First-principles data

r2SCAN+rVV10 run on hydroxylated α-cristobalite SiO2(101) with 4.9 single silanols per nm², reaction O-Ni(C5H5)* + HCOOH → O-Ni(O2CH)* + CpH (co-reactant's ligand exchange; following O-H* + NiCp2 → O-Ni(C5H5)* + CpH; the grafted Ni is bonded to one O of the surface), surface cell area 1.63 nm² (remark: this method missed its lab check on barriers; a barrierless path may exist; a higher saddle may lie on the way; a spin crossing wasn't calculated) finished: energy barrier measured from the adsorbed state = 0.97 eV, transition-state energy relative to the separated reactants = 0.04 eV, E_a,rev (from adsorbed products) = 0.75 eV